First-principles data

| Compound | Symmetry | Case | Theory | Remark | Result | observed |
|---|---|---|---|---|---|---|
| Ti5Cu6Al | Immm | - | r2SCAN+rVV10 | - | ΔHf -0.2 eV atom⁻¹ | - |
| orthorhombic TiNbRu3Al3 | Pmm2, no. 25 | - | DFT-r2SCAN | - | ΔHf -0.5 eV atom⁻¹ | - |
| trigonal ZrTaSTe3 | P3m1, no. 156 | under biaxial strain of +1.5% in the (0001) plane | HSE06+D3(BJ) | - | calculated band gap Eg 0.0 eV | - |
| Lu2Ni4InSi3 | P-4m2 | - | DFT (LDA) | doubtful: it includes the strain energy of another functional's geometry | ΔHf -0.7 eV atom⁻¹ | - |
| orthorhombic NbN | Cmcm, no. 63 | - | DFT-r2SCAN | - | mass density 8.191 g cm⁻³; average nearest-neighbour interatomic distance 2.233 angstrom; cell length a 2.923 angstrom; unit-cell edge length b 5.072 angstrom; c lattice constant 5.848 angstrom; mean distance d_avg of the 6 nearest atoms from the Nb site 2.234 angstrom | NbN (cubic, Fm-3m): density 8.47 g/cm³ (298 K) |
| tetragonal Fe7Al | I4/mmm, no. 139 | (001) in-plane biaxial strain of +3.6%, no out-of-plane cell relaxation | DFT-r2SCAN | - | magnetic moment 2.3 μB per atom | - |
| K2Li4SbAs | Pmm2 | +1.5% biaxial strain in the (001) plane | DFT-r2SCAN | - | median energy of optical transitions 3.957 eV; strain-induced change in total energy 1.271 meV atom⁻¹; mean in-plane stress (negative in compression) 0.695 GPa | - |
| Au2SnBi | Pmmn | - | DFT (LDA) | doubtful: it includes the strain energy of another functional's geometry | relative energy vs. the Cm polymorph -2.50 meV atom⁻¹ | - |
| CaAuF5 | P-1 | - | DFT-HSE06 | - | compression modulus 14 GPa | - |
| defect pyrochlore TlTaO3 | - | - | LAK | - | atomic volume 16 Å^3/atom | - |
| Pb4CdS4Te | I4/m | +1% uniaxial strain along [100], other dimensions held | MACE-MPA-0 (machine-learned potential) | - | strain-induced change in total energy 0.553 meV atom⁻¹; stress along the uniaxial loading direction (positive for tension) 0.637 GPa | - |
| tetragonal Mn2FeGa | P4/mmm, no. 123 | - | SevenNet-l3i5 (machine-learned potential) | - | ΔHf 0.0 eV atom⁻¹ | - |
| Li2Se | Pn-3m | - | AM05 | - | conduction-band effective mass 0.35 m₀ | - |
| gamma-Ti3O5 | C2/c | -3.6% uniaxial strain along [100] | DFT-PBEsol | - | DOS near EF (about ±0.4 eV) 0.657 states/eV per atom; strain-induced change in total energy 6.819 meV atom⁻¹; stress along the uniaxial loading direction (positive for tension) -5.599 GPa | - |
| trigonal Cs2NaMnH6 | P-3m1, no. 164 | under biaxial strain of -3% in the (0001) plane | DFT-PBEsol | - | magnetic moment 0.2 μB per atom | - |
| orthorhombic ordered Rb2Al2.5In0.5 | Imm2, no. 44 | under biaxial strain of +1% in the (001) plane | MACE-MPA-0 (machine-learned potential) | - | strain-induced change in total energy 0.794 meV atom⁻¹; mean in-plane stress (negative in compression) 0.374 GPa | - |
| tetragonal TiNi6Si | P4/mmm, no. 123 | - | DFT-PBEsol | - | mass density 8.220 g cm⁻³; average nearest-neighbour interatomic distance 2.452 angstrom; cell length a 3.522 angstrom; c lattice constant 6.970 angstrom; mean distance d_avg of the 12 nearest atoms from the Ti site 2.508 angstrom | - |
| tetragonal HfPdFeGa | I-4m2, no. 119 | - | PBEsol+DMFT | - | largest lasting magnetic moment of any d shell in the paramagnetic regime 0.978 μB; largest instantaneous d-shell moment m_inst 1.891 μB; m*/m_band 2.439 | - |
| cubic SrBaZrVO6 | F-43m, no. 216 | - | vdW-DF-C09 | doubtful: it includes the strain energy of another functional's geometry | ΔHf -3.4 eV atom⁻¹ | - |
| orthorhombic Co3NiIn12 | Amm2, no. 38 | at p = 1.5 GPa | DFT-r2SCAN | - | cell length a 7.072 angstrom; unit-cell edge length b 9.592 angstrom; c lattice constant 9.568 angstrom; mass density 8.256 g cm⁻³; average nearest-neighbour interatomic distance 2.584 angstrom; shortest bond length from Co to its first coordination sphere 2.564 angstrom | - |
| CoAg7 | Fm-3m | on the lattice of CoPd7 | PET-OMat-S (machine-learned potential) | - | compression modulus 186 GPa | - |
| orthorhombic Mn3Co2Ni7 | Pmmm, no. 47 | at p = 8 GPa | DFT-PBEsol | - | magnetic moment 1.0 μB per atom | - |
| hexagonal BaSb | P-6m2, no. 187 | - | PBE0 | - | calculated smallest direct gap 2.145 eV | - |
| trigonal Fe7Ni2 | P-3m1, no. 164 | - | DFT-PBEsol | - | cell length a 3.981 angstrom; c lattice constant 7.274 angstrom; mass density 8.456 g cm⁻³; average nearest-neighbour interatomic distance 2.418 angstrom; shortest bond length from Ni to its first coordination sphere 2.423 angstrom; maximum distance from Ni to its first-shell neighbors 2.441 angstrom | - |